First-principles data

At the r2SCAN+rVV10//rev-vdW-DF2 level, the reaction Co(CO)4* → Co(CO)3* + CO* on Co/Si-terminated CoSi(100) precovered with 12.8 H per nm² (1.17 nm² cell) (remark: the same calculation in rev-vdW-DF2 missed its lab check on clean surfaces' barriers; the slab's lower magnetic state isn't used; the clean surface's value is doubtful; further bonds break past the saddle) shows a transition-state energy relative to that on the clean surface, both referenced to the gas phase of 1.93 eV.
At the rev-vdW-DF2 level, CH3I* on NiSi(010) (Ni/Si termination, cell with b < a < c) (remark: this method missed its lab check) shows a ΔE_ads (negative for stable adsorption) of -0.67 eV and a ΔE_form with CH4, HI and H2 gases as the energy reference of -0.01 eV.
According to CCSD(T)//ωB97X-D3(BJ), Fe(CO)3⁻ formation from gaseous Fe(CO)3(NH3) by electron-induced dipolar dissociation with loss of NH3⁺ (remark: not checked against measurements; some of this molecule's thresholds have a large triples correction; spin-contaminated; a ground state's spin is unsure) has a thermodynamic threshold (T = 0 K) of 9.80 eV.
According to G0W0@ωB97X-D3(BJ)//ωB97X-D3(BJ), gaseous As(OH)3 (name: trihydroxyarsine) (remark: not checked against measurements) has an electron binding energy of occupied level 10, numbered downward from the highest with degenerate levels taken together of 20.8 eV, an electron binding energy of occupied level 11, numbered downward from the highest with degenerate levels taken together of 31.1 eV and an electron binding energy of occupied level 12, numbered downward from the highest with degenerate levels taken together of 32.3 eV.
According to TASK, a Ga vacancy close to the interface between an amorphous Al2O3 layer and the amorphous InGaZnO4 beneath it (d_int = 2.2 Å (in a-InGaZnO4, from interface #1)) (remark: one site in one model; shallow levels aren't counted; includes a wider rearrangement of the stack) has a stable charge state at the VBM of amorphous InGaZnO4 of 1 e and a stable charge state with the Fermi level at the conduction band minimum of a-InGaZnO4 of -3 e.
At the HISS level, the Ca_Sn defect in cassiterite (SnO2) (overall spin moment 2 μB when the defect charge is 0, 1 μB when it is -1) (remark: from an extrapolated curve; such barriers missed their lab check, and real ones can be far lower) shows an electron capture barrier Eb (classical, CCD, initial charge state q = 0) of 0.19 eV and a classical hole capture barrier at charge -1 from the configuration coordinate diagram of 0.01 eV.
According to harmonic transition-state theory on r2SCAN+rVV10//rev-vdW-DF2, the reaction Ir(cod)(Cp)* → Ir(Cp)* + cod* on Ir(111) precovered with 7.4 O per nm² (1.61 nm² cell, cod: 1,5-cyclooctadiene) (remark: the same calculation in rev-vdW-DF2 missed its lab check on clean surfaces' barriers; DFT didn't follow the whole path; may be too fast, as any rise to the separated fragments isn't counted) has a log10 of the forward rate constant in s⁻¹ at 200 °C of -3.3, a log10 of the forward rate constant in s⁻¹ at 300 °C of -0.3 and a log10 of the forward rate constant in s⁻¹ at 400 °C of 1.8.
At the ωB97M-V/C-PCM//B3LYP-D4 level, the aqueous cleavage of the Si-O bond of Si(OH)3-OH by water (helped by acetic acid) (with 3 extra explicit water molecules and 1 M etchant, via an associative route) (remark: this method missed its lab check) shows a Gibbs free energy of activation ΔG‡ at 25 °C for the greatest climb from the reactants or any previously reached minimum of 75.0 kJ/mol and a log₁₀(k_TST/s⁻¹) per bond (25 °C, [etchant] = 1 M) of -0.3.